Computed values

1. Cu4Ge4Y3 [Immm, orthorhombic], structure optimized with r2SCAN, axes chosen so that c > b > a: r2SCAN Sharvin conductance per unit area through the (001) plane 0.184 ×10¹⁵ S/m², Sharvin conductance per unit area through the (100) plane 0.292 ×10¹⁵ S/m², Sharvin conductance per unit area through the (010) plane 0.219 ×10¹⁵ S/m², Sharvin conductance per unit area through the (110) plane 0.289 ×10¹⁵ S/m², Sharvin conductance per unit area through the (101) plane 0.289 ×10¹⁵ S/m², Sharvin conductance per unit area through the (011) plane 0.223 ×10¹⁵ S/m²
2. I-substituted Ru(10-10) (one host atom replaced in the top layer), I shifts off the site during geometry optimization: BEEF-vdW on rescaled rev-vdW-DF2 geometries (remark: the same calculation in rev-vdW-DF2 missed its lab check on pure metals; metastable, as the impurity lies lower away from the site) E_sub (I from HI(g) − ½H2(g), Ru to Ru(s)) -1.10 eV, segregation energy E_seg with respect to the same type of site at a depth of 4.6 Å (negative if this site is favoured) -4.83 eV
3. Al3Lu [Pm-3m, cubic]: PBEsol + defect scattering theory (remark: not checked against measurements; this defect holds the excess only below a site fraction of about 2e-05 at 400 °C) residual resistivity per at.% excess Al in the dilute limit, with Lu vacancies as the compensating defect 16.4 uOhm cm
4. an isolated pair of neutral Co and Ta atoms, lowest electronic state found, spin-unrestricted: scalar-relativistic ωB97M-V (remark: unlike r2SCAN's) excess of α over β electrons at an interatomic distance of 0.7 Å 2, excess of α over β electrons at an interatomic distance of 1.2 Å 2
5. α-Al2O3 (0001) (hydroxylated, bridging OH: 15.3 nm⁻²), surface Al atom (bonded to 5 O, and to F of the adsorbate; 1.3 Å below the adsorbate-free surface's top heavy atom; one of 2 alike) beside reacted SnF4 (split into F3HOSn (with OH from the slab, on O) and F (on Al)), adsorbed at an areal density of 0.73/nm²: r2SCAN on r2SCAN+rVV10 geometries (remark: other products may be lower) Bader atomic charge q(Al) in the electronic ground state 2.52 e, Q_Bader of Al (final state, incl. core-hole charge) 2.99 e, CLS_max − CLS_min for Al 2p3/2 over like atoms (initial state) 0.08 eV
6. CH2C(O)CHCC(ads) on Co(0001): optB88-vdW//rev-vdW-DF2 (remark: the same calculation in rev-vdW-DF2 missed its lab check) formation energy relative to CH4(g), H2O(g) and H2(g) 6.10 eV
7. the reaction cyclo[C(CH2CH3)CH2CH2CH2CH2CH]* → cyclo[C(CH2CH3)CH2CH2CH2CHCH]* + H* on Mo(321): harmonic transition-state theory on RPBE//rev-vdW-DF2 log10 k_fwd (s⁻¹) at 200 °C 11.0, log10 k_fwd (s⁻¹) at 300 °C 11.4, log10 k_fwd (s⁻¹) at 400 °C 11.7, log10 of the reverse rate coefficient in s⁻¹ per surface site at 300 °C, for unit coverages of the reacting species 2.7, log10 of the reactive uptake coefficient per gas-surface collision at T = 300 °C -3.9
8. one Cs atom on a perfect, vacancy-free 1T-PtSe2 ML sheet (freestanding): rev-vdW-DF2 on r2SCAN+rVV10 geometries (remark: the same calculation in r2SCAN+rVV10 missed its lab check; may not be converged) energy at the top of the pass-through barrier, relative to the atom far from the sheet 3.68 eV
9. CH adsorbed on Ni(111), supercell area of 0.85 nm²: rev-vdW-DF2 WF at 1.2 per nm² 5.15 eV, average QTAIM (Bader) charge per adsorbate at 1.2 nm⁻² -0.39 e, WF at 4.7 per nm² 4.64 eV, average QTAIM (Bader) charge per adsorbate at 4.7 nm⁻² -0.41 e, WF at 7.1 per nm² 4.31 eV, average QTAIM (Bader) charge per adsorbate at 7.1 nm⁻² -0.39 e
10. first transition state in the aqueous cleavage of the Ti-N bond of Ti(OH)3-NHTi(OH)3 (a cluster model of the oxidised surface of a nitride of Ti) by HF, 3 further explicit waters, etchant at 1 mol/L, a path on which the metal first binds the new group; at this point: Ti-F forms: B3LYP-D4/C-PCM distance between the central Ti and the leaving N 2.185 Å, magnitude of the imaginary wavenumber 178 cm^-1, bond-forming Ti–F distance 2.404 Å, ∠(forming bond, bond to LG) 91 degrees
11. 4H-SiC [P63mc], B on Si's site, on the hexagonal site of Si, net spin 1 μB at charge 0 and 0 μB at charge -1: r2SCAN (remark: such values missed their lab check) accepting-mode phonon energy ħΩ for charge state 0, along the 0/-1 configuration coordinate 34 meV, structural relaxation energy of the q = -1 state from the atomic positions of the q = 0 state 0.97 eV, S (q = -1, from the q = 0 geometry) 13, accepting-mode phonon energy ħΩ for charge state -1, along the 0/-1 configuration coordinate 75 meV, FWHM at 0 K of the luminescence from electron capture by a centre of charge 0 0.56 eV
12. aqueous deprotonation step [NiCl3(H2O)3]⁻ → [NiCl3(OH)(H2O)2]²⁻ + H⁺: ωB97M-V/SMD//B3LYP-D4 with 12 explicit outer waters (remark: this method missed its lab check; the method's mean absolute error on like measurements is 1.6 log units; a species may have a lower form) pKa (25 °C) 11.9, ΔG° of reaction at 25 °C 67.8 kJ/mol
13. amorphous In-Ga-Zn oxide (In:Ga:Zn = 3:1:2), Ga atom (bonded to 4 O; to 5 O without the defect; 2.28 Å from the defect) at an O vacancy holding one H (charge +1; as H on metal; the missing O was bonded to 2 In, 1 Ga and 1 Zn; nearest metals In at 2.0 Å, In at 2.2 Å, Ga at 2.3 Å, Zn at 2.9 Å and Ga at 3.3 Å): r2SCAN (remark: not checked against measurements; a learned potential made the glass; without the cell's charged background, about 0.2 eV higher per unit of positive charge; with the core hole its sign may differ) initial-state ΔBE(Ga 1s) vs. the Ga mean in the defect-free film 0.23 eV, initial-state contribution to the Ga 1s binding energy shift, referenced to the same atom with no defect present 0.07 eV
14. gaseous SiCl2Br2, name: dibromodichlorosilane: ωB97X-D3(BJ) ZPE 0.177 eV, lowest normal-mode frequency (harmonic) 107 cm^-1, highest harmonic vibrational frequency 629 cm^-1
15. amorphous Zr2Al2O7, one He atom, at one cell's bottleneck, in a ring of 3 Al, 1 Zr and 4 O atoms, centred 1.66 Å from the nearest atom of the undisturbed glass, closest contact He to O 1.97 Å: r2SCAN+rVV10 (remark: a learned potential made the glass) hopping distance for the barrier crossing 4.3 Å, largest net host-atom displacement for the hop across the barrier 0.2 Å, energy barrier for that single jump from its higher-energy side at coarser settings 0.82 eV, barrier height of that single hop above the lower of its two minima, at coarser numerical settings 0.95 eV
16. amorphous In-Ga-Zn oxide (In:Ga:Zn = 2:1:1), O atom (neighbours Ga at 1.93 Å (which has 5 O), Zn at 1.98 Å (4 O), In at 2.25 Å (5 O), In at 2.37 Å (5 O); 2.55 Å from the defect) at an O vacancy (charge 0; the missing O was bonded to 1 In, 1 Ga and 1 Zn; nearest metals Ga at 1.4 Å, In at 1.8 Å, Zn at 2.0 Å, In at 3.6 Å and In at 3.8 Å): HSE06 ΔSCF on r2SCAN geometries (remark: not checked against measurements; a learned potential made the glass) O 1s core-level binding energy shift relative to the O average in the defect-free film -0.40 eV